rhombohedral Sc2Ta3C5 (space group R-3m); DFT-PBE; B0: 249 GPa
rhombohedral BaNi3V2O8(OH)2 (space group R-3m); DFT (r2SCAN); B0: 103 GPa
monoclinic TlAg2CuTe2 (space group C2/m); r2SCAN+rVV10; B0: 37 GPa
cubic VMoRe2 (space group Fm-3m); DFT (r2SCAN); B0: 308 GPa
Mo2CoP2 (space group Pnma); DFT (r2SCAN); B0: 233 GPa
hexagonal ZrVS2 (space group P63/mmc); DFT (r2SCAN); B0: 121 GPa
NaBaAg2Te4 (space group P4mm); r2SCAN+rVV10; B0: 36 GPa
cubic LiNi2In (space group Fm-3m); DFT (r2SCAN); B0: 112 GPa
YNi2Tl (space group Pmma); DFT (r2SCAN); B0: 96 GPa
cubic Ti6InPb (space group Fm-3m); DFT (r2SCAN); B0: 102 GPa
monoclinic TlBiO2 (space group P21/m); r2SCAN+rVV10; B0: 29 GPa
orthorhombic GdCoC2 (space group Amm2); DFT (r2SCAN); B0: 173 GPa
tetragonal CdSbO2F (space group P4/nmm); DFT (r2SCAN); B0: 55 GPa
rhombohedral W2Ni3Si (space group R-3m); DFT (r2SCAN); B0: 291 GPa
HfCo (space group Pnma); DFT (r2SCAN); B0: 170 GPa
Ruddlesden-Popper Sr3Mn2O7; DFT (r2SCAN); B0: 154 GPa
orthorhombic HoAu3 (space group Pmmn); DFT (r2SCAN); B0: 119 GPa
hexagonal Hf2BeB3 (space group P63/mmc); DFT (r2SCAN); B0: 222 GPa
tetragonal VBeAl2 (space group P4/nmm); DFT-PBE; B0: 123 GPa
hexagonal CsPt2Hg3 (space group P6/mmm); r2SCAN+rVV10; B0: 72 GPa
rhombohedral barium orthovanadate (Ba3V2O8) (space group R-3m); DFT (r2SCAN); B0: 79 GPa
rhombohedral lithium scandate (LiScO2) (space group R-3m); DFT (r2SCAN); B0: 117 GPa
trigonal TlY2O3Cl3 (space group P-3m1); r2SCAN+rVV10; B0: 43 GPa
orthorhombic sodium hydrogen selenide (NaHSe) (space group Ama2); DFT (r2SCAN); B0: 15 GPa